Simulation summary

[r2SCAN] CoNi₂PtTi₂Zn₂ (C222): mean Co–neighbor distance (12 nearest neighbors) = 2.616 Å
[r2SCAN] Ag₂Co₃PtSc₂ (Fmmm): mean Co–neighbor distance (12 nearest neighbors) = 2.774 Å
[r2SCAN] CoFe₂Ni₅ (P2/m): mean Co–neighbor distance (12 nearest neighbors) = 2.480 Å, mean Fe–neighbor distance (12 nearest neighbors) = 2.493 Å
[r2SCAN] MoCoRh5Ga (Pmmm): mean Co–neighbor distance (12 nearest neighbors) = 2.652 Å
[PBEsol] CoRh₃Ta₂ (P-1): mean Co–neighbor distance (12 nearest neighbors) = 2.720 Å